{"formula": "In₂₄Al₇SbN₃₂", "sg": "P1", "xc": "r²SCANh", "calculated E_g^SOC [eV]": 0.85, "ρ_calc [g cm⁻³]": 6.40, "energy relative to competing phases [meV/atom]": 94}
{"formula": "Bi15AlZr8O40", "sg": "P1", "xc": "r²SCANh", "calculated E_g^SOC [eV]": 2.84, "ρ_calc [g cm⁻³]": 8.87}